Simulation summary

Within r2SCAN+rVV10, Bi_6 supported on Si(100)(2×1)-H, two H per dimer (one on each dimer atom) (most stable configuration found, no reaction with the surface) (remark: this method missed its lab check) is found to have a cluster binding energy per atom with respect to atoms in vacuum (> 0 if bound) of 2.08 eV and an E_4 + E_2 − EN (adsorbed clusters, N the total number of atoms) of 1.63 eV.